DFT results

GGA-PBEsol run on monoclinic Pt7Ti (C2/m, no. 12) finished: DOS near EF (about ±0.4 eV) = 0.825 states/eV per atom
LDA run on monoclinic HgIn4SeTe2 (P2/m, no. 10), Sb_Hg, 1 in 4 finished: DOS near EF (about ±0.4 eV) = 0.356 states/eV per atom
r²SCAN run on cubic EuFe4P12 (Im-3, no. 204), Co_Fe, 1 in 8 finished: DOS near EF (about ±0.4 eV) = 0.356 states/eV per atom, spin polarization near the Fermi level = 55.97 %, total spin magnetic moment of the cell = 11.57 Bohr magnetons, largest local spin magnetic moment μ_spin = 6.320 Bohr magnetons
r2SCAN+D3(BJ) run on tetragonal As3InRh4Sr2 (P-4m2, no. 115) finished: DOS near EF (about ±0.4 eV) = 0.545 states/eV per atom
GGA-PBEsol run on Ti4Ni4Ge3Si5 (Pm), Mn substituting for Ni (site 1 of 4), 1 in 8 finished: DOS near EF (about ±0.4 eV) = 0.674 states/eV per atom
r2SCAN+SOC run on Zr5Sb3As (P63/mcm), In substituting for Sb, 1 in 12 finished: DOS near EF (about ±0.4 eV) = 0.501 states/eV per atom
SOGGA run on tetragonal Bi2CdSn (I-42d, no. 122) finished: DOS near EF (about ±0.4 eV) = 0.204 states/eV per atom
r²SCAN run on TaIrRhZn (I-4m2), Ga substituting for Zn, 12.5% Ga finished: DOS near EF (about ±0.4 eV) = 0.285 states/eV per atom
GGA-PBEsol run on triclinic Nb3TaTi (P-1, no. 2), neutral Ti_Nb (next to 4 Nb, 2 Ta and 2 Ti), 30-atom cell finished: DOS near EF (about ±0.4 eV) = 1.440 states/eV per atom
AM05 run on monoclinic Pt2SSeSnTe4 (Cm, no. 8) finished: DOS near EF (about ±0.4 eV) = 0.335 states/eV per atom
HSE06 run on Cs2ZnF5 (P4/mmm) finished: DOS near EF (about ±0.4 eV) = 0.423 states/eV per atom
rMS-RPBEl run on trigonal Bi2PY3 (P-3m1, no. 164), neutral V_Y (next to 3 Bi and 3 P), 24-atom cell finished: DOS near EF (about ±0.4 eV) = 0.355 states/eV per atom
BEEF-vdW run on trigonal S3SeVW (P3m1, no. 156), P_S (site 1 of 6), 1 in 18 finished: DOS near EF (about ±0.4 eV) = 0.317 states/eV per atom, spin polarization near the Fermi level = -30.28 %, total spin magnetic moment of the cell = 5.625 Bohr magnetons, largest local spin magnetic moment μ_spin = 0.920 Bohr magnetons
HSE12 run on hexagonal AsSc2Te(11-20) surface (P63/mmc, no. 194), 5.9 Å film finished: DOS near EF (about ±0.4 eV) = 0.356 states/eV per atom
GFN1-xTB (tight binding) run on Nb2MoReS8 (Imm2), Bi substituting for S (site 3 of 4), 1 in 16 (remark: doubtful: the average over energy may be far from the value at the Fermi level itself, and can even change the other way) finished: DOS near EF (about ±0.4 eV) = 0.791 states/eV per atom
vdW-DF3-opt1 run on monoclinic Au3Sn2Sr (C2/m, no. 12) finished: DOS near EF (about ±0.4 eV) = 0.331 states/eV per atom
MGGAC run on orthorhombic Ag2Pd5Ta (Fmmm, no. 69) finished: DOS near EF (about ±0.4 eV) = 0.411 states/eV per atom
HSE12s run on B2 PdCu (Pm-3m), Re substituting for Pd, 1 in 16 (remark: doubtful: a missing or small moment may come from starting with too little spin, or none) finished: DOS near EF (about ±0.4 eV) = 0.355 states/eV per atom
mBEEF run on tetragonal CrIr3La2P4 (P-4m2, no. 115), neutral V_La, 30-atom cell (remark: not the ground state) finished: DOS near EF (about ±0.4 eV) = 0.409 states/eV per atom, spin polarization near the Fermi level = 3.84 %, largest local spin magnetic moment μ_spin = 3.194 Bohr magnetons
GAM run on TiMo2NbS8 (Imm2), neutral Mo vacancy, 24-atom cell (remark: doubtful: the cell, or its vacuum, may be too small for this result) finished: DOS near EF (about ±0.4 eV) = 0.411 states/eV per atom, spin polarization near the Fermi level = 19.57 %, total spin magnetic moment of the cell = 2.569 Bohr magnetons
HSE06 run on Y2IrNiAl (Imm2) finished: DOS near EF (about ±0.4 eV) = 0.531 states/eV per atom
LDA run on trigonal Pt3S8V (P-3m1, no. 164), Bi_Pt (site 1 of 2), 1 in 9 finished: DOS near EF (about ±0.4 eV) = 0.328 states/eV per atom, spin polarization near the Fermi level = 53.80 %, largest local spin magnetic moment μ_spin = 1.200 Bohr magnetons
GGA-PBEsol run on tetragonal FeNi4Pt4 (I4/mmm, no. 139), neutral V_Pt, 27-atom cell finished: DOS near EF (about ±0.4 eV) = 1.150 states/eV per atom, spin polarization near the Fermi level = -30.22 %, total spin magnetic moment of the cell = 20.54 Bohr magnetons, largest local spin magnetic moment μ_spin = 3.087 Bohr magnetons
HSE06 run on cubic Ag3Sn (Pm-3m, no. 221) (remark: doubtful) finished: DOS near EF (about ±0.4 eV) = 0.248 states/eV per atom